DFT results

r²SCAN shifted to the HSE06 gap predicts that gallium chromium sulfide (GaCr$_3$S$_5$) (space group #1) has a theoretical offset of the absorption onset above the band gap of 0.30 eV, a photon energy hν at the 10 per micron onset of direct absorption of 2.43 eV, an optical absorption coefficient for vertical transitions at a wavelength of 589 nm of 2.1 per μm and a limiting efficiency of a 0.5-micrometre-thick solar cell based on the direct absorption spectrum of 19.4 %.
r²SCAN+rVV10 shifted to the HSE06 gap gives TcHBrCl6 (space group P1) a theoretical offset of the absorption onset above the band gap of 0.06 eV, a photon energy hν at the 10 per micron onset of direct absorption of 3.11 eV, an optical absorption coefficient for vertical transitions at a wavelength of 589 nm of 0.00 per μm and a limiting efficiency of a 0.5-micrometre-thick solar cell based on the direct absorption spectrum of 7.9 %.
r²SCAN shifted to the HSE06 gap gives potassium chromium hafnium sulfide (KCrHfS$_4$) (space group #6) a theoretical offset of the absorption onset above the band gap of 0.20 eV, a photon energy hν at the 10 per micron onset of direct absorption of 2.63 eV, an optical absorption coefficient for vertical transitions at a wavelength of 589 nm of 0.00 per μm and a limiting efficiency of a 0.5-micrometre-thick solar cell based on the direct absorption spectrum of 13.6 %.
r²SCAN+rVV10 shifted to the HSE06 gap predicts that thallium dysprosium zirconium selenide (Tl$_2$Dy$_2$ZrSe$_6$) (space group #12) (remark: 4f levels left out) has a theoretical offset of the absorption onset above the band gap of 0.71 eV, a photon energy hν at the 10 per micron onset of direct absorption of 2.72 eV, an optical absorption coefficient for vertical transitions at a wavelength of 589 nm of 0.00 per μm and a limiting efficiency of a 0.5-micrometre-thick solar cell based on the direct absorption spectrum of 11.6 %.